Simulation summary

Ge$_\text{i}$ migration in zinc blende gallium arsenide (path: the lowest for long-range travel, charge 0) was studied in r2SCAN (remark: this method missed its lab check), where its lowest principal value of the elastic dipole difference, saddle point minus orientation-averaged ground state (positive = expansive) equals -3.7 eV, its intermediate principal component of the activation elastic dipole, saddle point minus orientation-averaged ground state (positive if it expands the crystal) equals -0.7 eV and its max. principal value of the migration dipole tensor, transition state minus orientational average of the ground state (> 0 for expansion) equals -0.6 eV.